Simulation summary

Crystal  Symmetry  Case  Theory  Remark  Result  lab value
monoclinic Cd₅S₃SeTe  No. 8  neutral point defect Se_S (site 2 of 3), 30-atom supercell, referenced to the pure elements  SevenNet-l3i5 (machine-learned potential)  -  E_form -0.01 eV  -
rhombohedral BiSbSTe₂  No. 160  sheet, layer count 2  PBE+D3(BJ)  doubtful  electron affinity χ 4.36 eV  -
orthorhombic ordered Zr₀.₅Ti₀.₅O₂  No. 51  -  LDA  doubtful: it includes the strain energy of another functional's geometry  formation energy from the elements -3.58 eV/atom  ZrTiO4 (Pbcn): formation enthalpy -2024.1 kJ/mol (298 K)
GaP (gallium phosphide)  -  (110) surface, 11.5 Å thick film  PET-OMat-S (machine-learned potential)  -  surface energy σ 0.75 J/m2  surface energy 1.9 J/m² (zinc-blende, (110) face)